First-principles data

PBEsol on HSE06 geometries run on bixbyite In2O3 (Ia-3), Mg_In-Zr_In associate, charge +1, spin 1/2, on the In site with 6 O at a mean 2.18 Å and the In site with 6 O at a mean 2.19 Å, about C1 symmetry, nucleus: In with 5 O at 2.09 to 2.19 Å, 2.58 Å from the atom with the most spin finished: quadrupole coupling eQVzz/h of ¹¹⁵In = 129 MHz, net spin on the atom (in its Voronoi cell) = -0.001 electrons